Computed values

| Formula | Case | Method | Remark | Decadic logarithm of the rate coefficient in s⁻¹ for reaction out of the adsorbed state at 250 °C |
|---|---|---|---|---|
| methylated amorphous SiO2 (a model of SiOCH), with 2.8 Si-CH3 and 1.4 OH per nm² | reaction Ru(tmm)(CO)3 → Ru(tmm)(CO)2* + CO (Ru(tmm)(CO)3 = tricarbonyl(trimethylenemethane)ruthenium) at a full inhibitor layer of (3-aminopropyl)triethoxysilane (bound by APTES + H* → SiC7H18NO2* + C2H6O; 0.7 per nm²), 1.45 nm² cell, gas at 10 Pa | transition-state theory on rev-vdW-DF2//r2SCAN+rVV10 | not checked against measurements; one patch of a glass that a learned potential made; the slab may have a lower form; with estimated vibrations | -5.5 |
| Ru(0001) (clean surface) | reaction SiH2(NEt2)2 → SiH(NEt2)2* + H* (SiH2(NEt2)2 = bis(diethylamino)silane) at a full inhibitor layer of butanethiol (bound by BuSH → C4H9S* + ½ H2; 5.7 per nm²), at a gas pressure of 10 Pa, in a 1.57 nm² simulation cell | transition-state theory on optB88-vdW//r2SCAN+rVV10 | not checked against measurements; a surface atom is drawn up, over an unknown barrier; from a constrained structure, not a true saddle; the inhibitors move aside, over an unknown barrier; with estimated vibrations | -44.1 |
| amorphous HfO2 with 6.7 OH per nm² | reaction O-H* + HfCpCl3 → O-Hf(C5H5)Cl2* + HCl (HfCpCl3 = trichloro(cyclopentadienyl)hafnium) at a full inhibitor layer of acetic acid (bound by AcOH + OH* → C2H3O2* + H2O; 6.7 per nm²), less one molecule per cell,, 1.19 nm² cell, gas at 10 Pa | transition-state theory on ωB97M-V//r2SCAN+rVV10 | not checked against measurements; a surface atom is drawn up, over an unknown barrier; from a constrained structure, not a true saddle; one patch of a glass that a learned potential made; with estimated vibrations | -10.5 |
| W(110) (clean surface) | reaction [C5H15N2Si]* + Hf(NMe2)4 → NMe2* + [C5H15N2Si]Hf(NMe2)3* (Hf(NMe2)4 = tetrakis(dimethylamido)hafnium) at a full inhibitor layer of tris(dimethylamino)(methyl)silane (bound by SiMe(NMe2)3 → SiC5H15N2* + C2H6N*; 1.3 per nm²), at a gas pressure of 10 Pa, in a 1.48 nm² simulation cell | transition-state theory on rev-vdW-DF2//r2SCAN+rVV10 | not checked against measurements; from a constrained structure, not a true saddle; with estimated vibrations | -27.4 |